Calculated properties

With DFT (r2SCAN), we obtain for La2YSbO7 (space group Imma) an electron–LO-phonon coupling constant α_e of 2.27, an electron-polaron binding energy E_b of 139 meV, an electron polaron effective mass of 0.85 m_0, a Fröhlich polaron coupling constant for holes of 3.75, a binding energy of the hole polaron of 238 meV and a polaron mass for holes of 4.0 m_0.

With DFT (r2SCAN), we obtain for BaScSe₂F (space group P4/mmm) (600 K) a median mean free path of heat carriers of 3.8 nm, a median phonon group velocity (heat-carrying modes) of 2.7 km/s and a median heat-carrier lifetime of 1.0 ps.

With r2SCAN+U, we obtain for ZnW₂O₆ (space group Cc) a highest lattice vibrational frequency of 886 cm⁻¹ and a highest longitudinal-optic mode frequency at the Brillouin zone centre of 886 cm⁻¹.

Calculations on MnCr₂F₈ (space group I4̄2m) (300 K) with r2SCAN+U yield a grain-interior phonon thermal conductivity parallel to a at 100 nm grain size of 4.9 W/(m·K), a single-grain lattice thermal conductivity κ_l (b axis, 100 nm grain) of 4.9 W/(m·K) and a c-axis lattice thermal conductivity of a single 100 nm grain of 2.2 W/(m·K).

With r2SCAN + spin-orbit coupling, we obtain for ordered Ba₁.₅Sr₀.₅Si (space group Pmc2₁) (remark: The undoped crystal's own electrons and holes change the coefficient by 10 μV/K or more up to 10¹⁹ per cm³ at 600 K and up to 10²⁰ at 900 K, and the second set's often at heavier doping and lower temperature too. Those values, of which some even have their sign reversed, hang on the gap, and on giving electrons and holes the same relaxation time. r2SCAN usually makes a gap too narrow. HSE06 gives these bands a gap of 0.60 eV) a n_i at 300 K of 5.5e+15 cm^-3, a n_i at 600 K of 1.1e+18 cm^-3 and a n_i at 900 K of 1.1e+19 cm^-3.

Calculations on CdSnGeAsP (space group P1) with HSE06 + spin-orbit coupling yield a thermoelectric power of the undoped crystal along its least conducting principal axis at 300 K of -92 μV/K, a thermoelectric power of the undoped crystal along its least conducting principal axis at 600 K of -84 μV/K and a thermoelectric power of the undoped crystal along its least conducting principal axis at 900 K of -69 μV/K.

Calculations on IrSbSe4 (space group C2/m) with r2SCAN and r2SCAN+rVV10 yield a highest polar LO phonon frequency of 243 cm⁻¹.

Calculations on SrAlO(BO₃) (space group Pccn) (600 K) with DFT (r2SCAN) yield a phonon thermal conductivity along the a axis of 1.2 W/(m·K), a lattice thermal conductivity along [010] of 0.90 W/(m·K) and a lattice thermal conductivity along the c axis of 1.8 W/(m·K).

With DFT (r2SCAN), we obtain for Gd3WO6Cl3 (space group P63/m) (at 600 K) a median mean free path of heat carriers of 8.3 nm, a median phonon group velocity (heat-carrying modes) of 2.5 km/s and a median heat-carrier lifetime of 3.3 ps.

With hybrid DFT (HSE06), we obtain for SrPt₂S₄ (space group P2₁/m) a high-frequency dielectric constant of 7.54, a refraction index of 2.75, a birefringence magnitude of 0.358, a reflectivity below the band gap of 0.217 and an electronic polarizability volume of 24.7 Å³ per formula unit.

Calculations on CuAuS4 (space group P2/c) with r2SCAN + spin-orbit coupling (remark: The undoped crystal's own electrons and holes change the coefficient by 10 μV/K or more up to 10¹⁸ per cm³ at 300 K, up to 10¹⁹ at 600 K and up to 10²⁰ at 900 K, and the second set's often at heavier doping and lower temperature too. Those values, of which some even have their sign reversed, hang on the gap, and on giving electrons and holes the same relaxation time. r2SCAN usually makes a gap too narrow. HSE06 gives these bands a gap of 0.71 eV) yield an intrinsic thermopower at 300 K with a scattering rate proportional to the density of states of -152 μV/K, an intrinsic thermopower at 600 K with a scattering rate proportional to the density of states of -11 μV/K and an intrinsic thermopower at 900 K with a scattering rate proportional to the density of states of 22 μV/K.

With DFT (r2SCAN), we obtain for hexagonal LiCdBO₃ a vibrational frequency with the highest IR intensity of 1226 cm⁻¹, an absolute infrared intensity of the most intense band of 2463 km/mol, a total infrared intensity of 3989 km/mol and a highest polar LO phonon frequency of 1359 cm⁻¹.